optB88-vdW//rev-vdW-DF2 run on reaction MoH2Cp2* → MoH2(cyclo[CCHCHCHCH])(Cp)* + H* on Mo(321) precovered with 6.6 CO per nm², 1.67 nm² cell (remark: the same calculation in rev-vdW-DF2 missed its lab check on clean surfaces' barriers; the barrier may be too low, as DFT didn't follow the whole path; DFT didn't follow the whole path) finished: TS energy vs. gas-phase reactant = -2.78 eV
r2SCAN+rVV10//rev-vdW-DF2 run on conversion of adsorbed NH3 to adsorbed NH2 plus adsorbed hydrogen on Ru(0001) covered beforehand by 1.3 hfac per nm², 1.59 nm² cell, hfac: hexafluoroacetylacetonate (remark: the same calculation in rev-vdW-DF2 missed its lab check on clean surfaces' barriers; any barrier to entering the layer is left out) finished: TS energy vs. gas-phase reactant = -0.10 eV
RPBE//rev-vdW-DF2 run on reaction IrCp(CO)2* → Ir(CO)2* + (Cp)* on Ir(111) precovered with 1.9 (Cp) per nm², 1.61 nm² cell (remark: the layer has a lower arrangement that the search missed) finished: TS energy vs. gas-phase reactant = 0.28 eV, ΔΔE_TS (covered − clean, each vs. gas phase) = 1.21 eV
optB88-vdW//rev-vdW-DF2 run on reaction Rh(MeCp)(chd)* → Rh(cyclo[CH2CHCHCHCHCH])(MeCp)* + H* on Rh(111) precovered with 10.2 H per nm², 1.57 nm² cell, chd: 1,3-cyclohexadiene (remark: the same calculation in rev-vdW-DF2 missed its lab check on clean surfaces' barriers; any barrier to entering the layer is left out) finished: TS energy vs. gas-phase reactant = -0.50 eV